Calculated properties

crystal, space group, system, theory, remark, result
tetragonal TiSrO3, I4/mcm, "Ru substitutional on Ti, charge +1, spin 3/2, about C1 symmetry, nucleus: Ti with 6 O at 1.87 to 2.04 Å, 3.93 Å from the atom with the most spin, mean of 3 alike", r²SCAN on HSE06 geometries, some of the distortion may be the host's own, net spin within the atom's Voronoi cell 0.004 electrons
clean rutile GeO2(110) surface, -, "etch step *GeCl + HCl(g) → *GeCl-Cl + H (on 1 O) (HCl splitting its H-Cl bond; once the site has reacted with 1 HCl), 1.07 nm² supercell", HSE06-D3(BJ)//r²SCAN+rVV10, sensitive to the slab's thickness, "computed electronic band gap of the thin slab prior to the step, with surface states included 3.54 eV; E_HOMO − E_vac of the slab before reaction -9.05 eV; lowest unoccupied level of the slab relative to the vacuum level before reaction -5.51 eV"
H interstitial in amorphous In-Si-Zn-O (In:Si:Zn = 3:1:2), -, -, HISS, a learned potential made the glass; leaves out levels buried in the valence band, "std. dev. over sites of the occupied H KS level, charge -1 0.36 eV"
aqueous cleavage of the Si-N bond of Si(OPO(OH)2)(OH)2-NHSiH3 (a cluster model of nitride in phosphoric acid) by HF2⁻ with NH4⁺, -, "3 additional explicit water molecules, 1 M preassociated etchant, associative pathway", ωB97M-V/SMD//B3LYP-D4, this method missed its lab check, "G(reactant complex) − G(separated reactants) at 25 °C 6.4 kJ mol⁻¹; Gibbs free energy of the first transition state (Si-F bond formation and H transfer) relative to the separated reactants at 25 °C 19.6 kJ mol⁻¹; ΔG(INT) vs. separated reactants (adduct, 25 °C) -41.7 kJ mol⁻¹; ΔG of TS2 vs. separated reactants (Si–N cleavage, 25 °C) -28.8 kJ mol⁻¹; ΔG(separated reactants → product complex) at 25 °C -87.3 kJ mol⁻¹"
rutile SnO2, P4_2/mnm, "C substitutional on O, total spin moment of 0 μB in the +4 charge state and 1 μB in the +3 charge state, with a metastable structure in the +3 charge state", HSE06, it has rearranged away from the named sites; one charge is never the lowest (negative U); the same atoms are lower as another defect; an unsure charge correction; such values missed their lab check, "lattice relaxation energy in charge state +4, starting from the relaxed structure of charge state +3 0.91 eV; SHR in charge state +4, from the geometry of charge state +3 29; effective harmonic phonon energy of the q = +4 potential energy curve in the +4/+3 configuration coordinate diagram 25 meV; effective harmonic phonon energy of the q = +3 potential energy curve in the +4/+3 configuration coordinate diagram 19 meV; full width at half maximum of the emission band at 0 K for hole capture at charge +3 0.49 eV"
monoclinic HfO2, P21/c, "Cr on Hf's site, charge -1, 3 unpaired electrons, no free-carrier scattering, 1e20 defects/cm³, averaged over directions", PBEsol (partly with r²SCAN force constants) + T-matrix and Boltzmann transport, the same calculation in r2SCAN missed its lab check on dopants that give free carriers; the defect's scattering is probably a little low; leaves out scattering by the defect's spin or reorientation; the host's anharmonic force constants fit less well than usual, phonon thermal conductivity at 300 K with defect-induced force-constant changes but no mass difference 11.8 W m⁻¹ K⁻¹
amorphous InGaZnO4 slab bearing 6.9 OH per square nanometer of surface, -, "band of the Al-O stretch of OH bonded to Al (mixed with the skeletal bend at Ga bonded to five O; the lower in wavenumber of 2 such; one mode per cell) at the reacting site after the step O-AlMe(OiPr)* + H2O → O-Al(OH)(OiPr)* + CH4 (earlier: AlMe2(OiPr) monomer binds at O-H and loses Me as CH4), 1.2 nm² supercell", r²SCAN+rVV10, "such values missed their lab check in r2SCAN+rVV10; one small patch, and a learned potential made the glass; the product may have lower forms", harmonic vibrational wavenumber ν̃ 792 cm⁻¹; harmonic frequency of the deuterated isotopologue (D replacing H) 784 cm⁻¹
surface dissociation step CH2CHCHCO* + * → CH2CCHCO* + H* on Al/Ru-terminated RuAl(110), -, -, RPBE//rev-vdW-DF2, not checked against measurements, reaction energy for separately adsorbed reactants and products 0.05 eV
amorphous Ga-Zn oxide (Ga:Zn = 1:5), -, "O atom (bonded to 4 Zn at 1.89 to 2.18 Å), defect-free, quenched sample 4", LAK on r²SCAN geometries, such values missed their lab check; a learned potential made the glass, NQCC C_Q for ¹⁷O 2.25 MHz
Aurivillius-phase Ta2Bi2SrO9, Cmc2_1, Ag substitutional on Bi, r²SCAN, the spin is unsure, "number of unpaired electrons in the +3 charge state 1; number of unpaired electrons in the +2 charge state 0.0; number of unpaired electrons in the 0 charge state 0.0; number of unpaired electrons in the -2 charge state 0.0; m_loc(Ag), q = +3, PAW-sphere projection 0.01 μB"
amorphous In-Ga-Zn-O (In:Ga:Zn = 10:1:1), -, "H atom (of a hydroxyl; nearest O at 1.017 and 1.53 Å; its O has In at 2.08 Å (which has 3 O), In at 2.21 Å (6 O), In at 2.43 Å (5 O)) at interstitial H (charge -1; as a hydroxyl; nearest metals In at 2.6 Å, In at 2.6 Å, In at 2.7 Å, In at 2.8 Å and In at 3.1 Å)", LAK on r²SCAN geometries, "such values missed their lab check, which had only other elements; a learned potential made the glass; it may ionize in a larger cell; metals trap two of the electrons, and in HSE06 such forms are almost never as stable as charge +1", ²H QCC (C_Q) 0.151 MHz; EFG tensor asymmetry 0.08
gaseous HfCl(OEt), -, name: chloro(ethoxo)hafnium, binary-encounter-Bethe (BEB) theory on G0W0 levels//ωB97X-D3(BJ), not checked against measurements; the spin-orbit correction may lower a closed shell slightly too much, total EI cross section (8 eV) 0.371 Å²; total EI cross section (10 eV) 1.20 Å²; total EI cross section (12 eV) 2.02 Å²; total EI cross section (15 eV) 4.16 Å²; total EI cross section (20 eV) 7.76 Å²; total EI cross section (30 eV) 12.4 Å²
(001)-oriented ferroelectric Hf0.5Zr0.5O2 film (Pca2_1) sandwiched between short-circuited TaN(001) electrodes, -, "cation-ordered monodomain film of 8 cation layers, rocksalt TaN electrodes strained to the film lattice, sharp interfaces, P relative to cubic fluorite", PBEsol with a finer k-mesh on r²SCAN+rVV10 geometries, the same calculation in r2SCAN+rVV10 missed its lab check; the electrode is strained by up to 6.9%; includes any change in the interface's bonding, ΔφBn on switching P from pointing toward the electrode to pointing away from it 0.43 eV
ZnTe, F-43m, "vacancy of Te, net spin 0 μB at charge +2 and 1 μB at charge +1", HISS, one charge is never the lowest (negative U), "mass-weighted atomic displacement between the relaxed +2 and +1 charge states 8.65 amu^½ Å; max. atomic displacement, +2/+1 0.94 Å"
GaAs, -, "O substitutional on As, M_tot = 0 μ_B at q = +1, M_tot = 1 μ_B at q = 0", HISS + one-dimensional multiphonon theory with HSE06 coupling, "one charge is never the lowest (negative U); near or past the s-wave limit, so it only shows fast capture; such values missed their lab check badly, and real capture can be far faster", "direct multiphonon-emission cross section for conduction-band electron capture at 300 K, q = +1 3.7e-13 cm²"
monoclinic ZrO2, -, "Ni substitutional on Zr, M_tot = 1 μ_B at q = +1, M_tot = 2 μ_B at q = 0", DD-r²SCAN, "the same atoms are lower as another defect; the carrier changes its orbital on the way; the host also self-traps holes; such barriers missed their lab check, and real ones can be far lower", Marcus barrier for hole capture in charge state 0 0.01 eV
Sb segregated at the Σ7 (21-30)[0001] symmetric tilt grain boundary in hcp Ru, -, area per solute atom of 0.61 nm², RPBE, only its sign in r2SCAN was checked against measurements; the host has moments that may be an artifact, "ΔW_sep per solute atom (Rice-Wang), solute at the most stable site of either fracture surface, negative for embrittlement -1.85 eV"
amorphous In-Ga-Zn oxide (In:Ga:Zn = 1:3:6), -, "O atom (bonded to 4 Zn; to 1 Ga and 3 Zn without the defect; 2.44 Å from the defect) at an O vacancy (charge +2; the missing O was bonded to 1 Ga and 2 Zn; nearest metals Zn at 1.8 Å, Ga at 2.4 Å, Zn at 2.5 Å, Zn at 2.7 Å and Ga at 2.8 Å)", HSE06 on r²SCAN geometries, such values missed their lab check; a learned potential made the glass; includes a lasting rearrangement of the glass, NQCC C_Q for ¹⁷O 2.94 MHz
"ordinary Si-Si bond with 2 additional chlorine atoms close to the interface between SiO2 and silicon(001), model 2", -, "d_int = 1.9 Å (in Si, from interface #1)", TASK, one site in one model; one charge is only metastable; the defect moves or rebonds away from this site; its rebonding leaves an atom further out short of a bond; its depth differs with its charge; the same calculation in HSE06 missed its lab check, "Et − Ev (+2/0), Si -0.56 eV; Et − Ev (+1/0), Si -0.54 eV"
"Si-H bond cleavage of cluster SiH(GeH3)2-H (SiGe model) by acid hydrolysis, H3O⁺(aq)", -, "direct reaction in 1 M etchant without forming an adduct, 3 extra explicit solvent waters", ωB97M-V/C-PCM//B3LYP-D4, "this method missed its lab check; probably too high, as the hydronium must stay beside the bond", G(reactant complex) − G(separated reactants) at 25 °C 54.0 kJ mol⁻¹; G(TS) − ΣG(isolated reactants) at 25 °C for Si–O formation and Si–H scission with transfer of 3 H 151.7 kJ mol⁻¹; ΔG(separated reactants → product complex) at 25 °C 1.0 kJ mol⁻¹
trivalent Si center back-bonded to two Si atoms and one O atom near the Si(001)/HfO2 interface, -, "0.4 Å into the Si from interface 1, the upper (001) face of Si against HfO2, total charge 0, reaction: Si-F + H2O → Si-OH + HF", RPBE, one path at one site in one model; an end point may not be fully relaxed; not checked against measurements, reactant-state energy measured from the neutral passivated site and a gas-phase H2O molecule at infinite separation 0.89 eV; final-state energy relative to the isolated neutral passivated site and gas-phase H2O 1.39 eV
polar orthorhombic (Pca21) HfO2 with Mg on 3.12% of the cation sites and compensating vacancies on 1.56% of the O sites, -, "(001) film at +2% biaxial strain, one quasi-random Hf31MgO63 cell, uniform polarization reversal with the polar and spacer layers swapping roles", HSE06 on r²SCAN+rVV10 geometries, -, computed energy gap (at the transition state) 5.5 eV
α-cristobalite SiO2(101) with 4.9 single silanols per nm², -, "band of the Si-O stretch of OH bonded to Si (mixed with the motion of the slab's own bonds; 2 modes per cell) at the reacting site before the step O-SiH2I* + H2O → O-SiH2(OH)* + HI (earlier: SiH2I2 binds at O-H and loses I as HI), 1.6 nm² cell", r²SCAN+rVV10, -, avg. bond length (stretching bonds) 1.626 Å; Cartesian IFC between the bonded atoms in the bond direction 26.9 eV/Å²; portion of the band attributable to the stated motion 68 %
bare (110)-oriented molybdenum surface, -, "I atom (bonded to Ti, and to 2 Mo of the surface; one of 2 alike) of intact adsorbed TiI4, adsorbed at an areal density of 0.89/nm²", r²SCAN ΔSCF on r²SCAN+rVV10 geometries, "its lab check passed, but had no case like this; partly dissociated, with a bond stretched by over 18%; at best metastable, as a reacted form is lower", "EB(I 3d5/2) (EF = 0, calibrated to one experimental line) 620.22 eV"
pristine AlN(10-10), -, "surface Al atom (bonded to 3 N, and to C of the adsorbate; 0.2 Å above the adsorbate-free surface's top heavy atom) beside reacted hexafluorobutadiene (split into 3 × F (on Al) and C4F3 (on Al and N)), adsorbed at an areal density of 1.08/nm²", HSE06 ΔSCF on r²SCAN+rVV10 geometries, "its lab check passed, but had no case like this; its calibration, in a metal, may not carry over; other products may be lower", "Al 2p3/2 BE (vs. E_vac of the adsorbate-free surface, one-point calibration to experiment) 77.82 eV"
(N2)_i in amorphous In–Ga–Zn–O (In:Ga:Zn = 1:1:4), -, -, HISS, a learned potential made the glass; not checked against measurements; a lower hop is often missed; one hop doesn't show how mobile it is, "σ(min. single-hop Ea) over void-adjacent sites (N2 migration, q = 0) 0.67 eV"
the reaction CF3C(O)CC(CF3)O* → CF2C(O)CC(CF3)O* + F* on Rh(100), -, -, RPBE//rev-vdW-DF2, not checked against measurements, reaction energy for separately adsorbed reactants and products 0.15 eV
"dimerized Si0.5Ge0.5(100) (2×1) with one H at each end of every dimer, after O adsorption at an areal density of 13.1 atoms per nm²", -, "removal of one surface atom as GeO(g), surface unit cell of 1.23 nm²", r²SCAN+rVV10, "not checked against measurements; a rebuilt layer, which a real surface needn't reach; an upper bound; one random arrangement of the alloy", "lowest-energy removal cost among the sites examined, any ligands taken off the surface 3.79 eV"
bare (0001)-oriented β-Si3N4 surface, -, "C atom (in C6H18N3Ti; bonded to 3 H and N; one of 6 alike) of reacted Ti(NMe2)4 (split into C6H18N3Ti (on N and Si) and C2H6N (on Si)), adsorbed at an areal density of 0.67/nm²", r²SCAN on r²SCAN+rVV10 geometries, "the surface is metastable, as it has a lower form; other products may be lower", "Bader atomic charge q(C) in the electronic ground state 0.28 e; final-state partial charge on C from Bader analysis, including the charge of the core hole -0.81 e; ΔN_Bader of the adsorbate (core-hole state minus ground state, overestimates charge transfer) 0.19; full span of initial-state C 1s XPS shifts within the set of like atoms (highest − lowest) 0.67 eV"
amorphous ternary oxide containing gallium and zinc in a mole ratio of 5 to 1, -, "O atom (bonded to 3 Ga and 1 Zn; 3.66 Å from the defect) at an O vacancy with one H 2.4 Å away (charge -1; as H on metal; the missing O was bonded to 3 Ga; the metals nearest to the vacant site are Ga at 1.5 Å, Ga at 1.7 Å, Ga at 2.1 Å, Ga at 3.1 Å and Zn at 3.4 Å)", HSE06 on r²SCAN geometries, "such values missed their lab check; a learned potential made the glass; metals trap two of the electrons; the sign means little, as η is near 1", NQCC C_Q for ¹⁷O 1.51 MHz
vapor-phase ligand metathesis of RhCl(CO)2 with GeH4 giving RhH(CO)2 and GeH3Cl, -, -, ωB97X-D3(BJ), -, internuclear separation of the reacting Rh–Cl bond in the first reactant 2.24 Å; Mayer bond order of the reacting Rh-Cl bond in the first reactant 0.84; Hirshfeld partial charge on the Rh atom of the first reactant 0.27 e; d(Ge–H) of the reacting bond in the second reactant 1.53 Å; Mayer bond order (MBO) of the reactive Ge–H bond in the second reactant 0.96; Hirshfeld charge on Ge in the second reactant 0.24 e
zircon-type HfSiO4, -, "Ge substitutional on Hf, M_tot = 0 μ_B at q = 0, M_tot = 1 μ_B at q = -1", HSE06, one charge is never the lowest (negative U); such energies were too low in their lab check, "vertical emission energy for recombination of a conduction band electron with the defect in charge state 0 1.44 eV; vertical electron photoionization energy of the defect in charge state -1 4.67 eV; Eem for hole capture at q = -1 (vertical, if radiative) 2.57 eV; optical ionization energy (vertical) for hole detrapping from charge 0 5.80 eV"